First-principles data

Q: What does harmonic transition-state theory on r2SCAN+rVV10//rev-vdW-DF2 give for the reaction Rh(C2H4)2(Cp)* → Rh(cyclo[CCHCHCHCH])(C2H4)2* + H* on Rh(111) precovered with 10.2 O per nm² (periodic surface cell of 1.57 square nanometres) (remark: the same calculation in rev-vdW-DF2 missed its lab check on clean surfaces' barriers; includes a transfer of charge that depends on the cell, and is probably overstated; the slab's lower magnetic state isn't used; may be too fast, as any rise to the separated fragments isn't counted)?
A: The log10 of the forward rate constant in s⁻¹ at 200 °C is 10.0, the log10 of the forward rate constant in s⁻¹ at 300 °C is 10.5 and the log10 of the forward rate constant in s⁻¹ at 400 °C is 10.8.